Simulation summary

| crystal | space group | system | method | remark | result |
|---|---|---|---|---|---|
| orthorhombic AlCo3Mo2 | Cmmm, orthorhombic | at a pressure of 4 GPa | vdW-DF2 | - | DOS near EF (about ±0.2 eV) 0.873 states/eV per atom |
| rhombohedral NiCu2Fe5 | R-3m, rhombohedral | - | DFT (PBEsol) | - | DOS near EF (about ±0.2 eV) 1.243 states/eV per atom; degree of spin polarisation around EF -73.73 %; largest atomic spin magnetic moment 2.610 Bohr magnetons |
| orthorhombic NiIrFeNb | Pmmm, orthorhombic | -3% (001) biaxial strain | SCAN+rVV10 | - | DOS near EF (about ±0.2 eV) 0.429 states/eV per atom; average Fermi velocity 4.637 10⁵ m/s; degree of spin polarisation around EF -51.74 %; largest atomic spin magnetic moment 2.072 Bohr magnetons |
| RuAg3Co2 | P3m1 | - | r2SCAN meta-GGA | - | DOS near EF (about ±0.2 eV) 0.675 states/eV per atom; degree of spin polarisation around EF -39.16 %; largest atomic spin magnetic moment 2.085 Bohr magnetons |
| hexagonal Mo2PtSe2Te4 | P-6m2, hexagonal | - | HSE06 hybrid DFT | - | DOS near EF (about ±0.2 eV) 0.248 states/eV per atom |
| HgSnSTe | R3m | - | DFT (PBEsol) | - | DOS near EF (about ±0.2 eV) 0.261 states/eV per atom |
| tetragonal NiCoP | P4/nmm, tetragonal | - | r2SCAN meta-GGA | - | DOS near EF (about ±0.2 eV) 0.167 states/eV per atom; polycrystalline shear modulus in the Voigt-Reuss-Hill approximation 97.45 GPa; VRH-averaged elastic modulus E 256.2 GPa; single-crystal elastic constant C11 315.1 GPa; single-crystal elastic constant C12 167.7 GPa; single-crystal elastic constant C13 166.2 GPa |
| cubic CoRhMnGe | F-43m, cubic | uniaxial strain ∥ [111]: -2% | v2-sregTM | - | DOS near EF (about ±0.2 eV) 0.253 states/eV per atom; average Fermi velocity 6.432 10⁵ m/s; degree of spin polarisation around EF 95.72 %; largest atomic spin magnetic moment 3.342 Bohr magnetons |
| tetragonal Cu3SbTe4 | I-42m, tetragonal | +3% (001) biaxial strain | DFT (PBEsol) | - | DOS near EF (about ±0.2 eV) 0.384 states/eV per atom; strain energy per atom 8.761 meV per atom; average in-plane normal stress (+ tensile, − compressive) 1.702 GPa |
| Mg3Y4Sn | R-3m | - | HSE06 hybrid DFT | - | DOS near EF (about ±0.2 eV) 0.527 states/eV per atom |
| rhombohedral V2TaTiO6 | R3, rhombohedral | - | r2SCAN meta-GGA | doubtful: the average over energy may be far from the value at the Fermi level itself, and can even change the other way | DOS near EF (about ±0.2 eV) 0.240 states/eV per atom; degree of spin polarisation around EF -81.78 % |
| orthorhombic GaPt3Y4 | Pmm2, orthorhombic | (001) plane strained biaxially by +2%, remaining dimensions unchanged | DFT-LDA | - | DOS near EF (about ±0.2 eV) 0.690 states/eV per atom |
| hexagonal In3Pd2Y3 | P-62m, hexagonal | -0.8% (0001) biaxial strain | optB86b-vdW | - | DOS near EF (about ±0.2 eV) 0.627 states/eV per atom |
| tetragonal RuTa5Ge2 | P-4m2, tetragonal | in the unit cell of V5RuGe2 | r2SCAN meta-GGA | - | DOS near EF (about ±0.2 eV) 0.303 states/eV per atom |
| Sn4C2TeSe | P-6m2 | at 6 GPa | DFT (PBEsol) | doubtful | DOS near EF (about ±0.2 eV) 0.382 states/eV per atom |
| orthorhombic Zn3NiLa2 | Pmm2, orthorhombic | - | r2SCAN meta-GGA | - | DOS near EF (about ±0.2 eV) 0.796 states/eV per atom |
| tetragonal PdNbTa | P4/nmm, tetragonal | -3% (001) biaxial strain | DFT-LDA | - | DOS near EF (about ±0.2 eV) 0.718 states/eV per atom |
| trigonal Sn2AlCo2 | P-3m1, trigonal | -1% (10-10) biaxial strain | DFT (PBEsol) | - | DOS near EF (about ±0.2 eV) 0.345 states/eV per atom; strain energy per atom 2.551 meV per atom; average in-plane normal stress (+ tensile, − compressive) -2.599 GPa |
| monoclinic Hf3Si5Ge | C2, monoclinic | in the unit cell of Ti3Si5Ge | DFT (PBEsol) | - | DOS near EF (about ±0.2 eV) 0.332 states/eV per atom; polycrystalline shear modulus in the Voigt-Reuss-Hill approximation 139.1 GPa; VRH-averaged elastic modulus E 349.6 GPa; isotropic Poisson ratio (VRH) 0.257; longitudinal sound velocity vl (polycrystalline) 6.585 km/s; speed of sound (shear waves, polycrystal) 3.767 km/s |
| tetragonal Ni2USi2 | P4/nmm, tetragonal | - | r2SCAN meta-GGA | - | DOS near EF (about ±0.2 eV) 0.782 states/eV per atom; degree of spin polarisation around EF 30.51 %; largest atomic spin magnetic moment 1.981 Bohr magnetons |
| monoclinic CoPtMo | P2_1/m, monoclinic | - | r2SCAN meta-GGA | - | DOS near EF (about ±0.2 eV) 0.649 states/eV per atom; degree of spin polarisation around EF -22.52 %; largest atomic spin magnetic moment 1.327 Bohr magnetons |
| Ge2Cd2SeTe3 | P3m1 | - | MS-B86bl | - | DOS near EF (about ±0.2 eV) 0.223 states/eV per atom |
| A15 PdV3 | - | +1.2% shear, axes [110] and [001] | r2SCAN meta-GGA | - | DOS near EF (about ±0.2 eV) 1.501 states/eV per atom; strain energy per atom 0.416 meV per atom; τ 0.835 GPa |
| hexagonal Pd2Si | - | - | TM | - | DOS near EF (about ±0.2 eV) 0.212 states/eV per atom |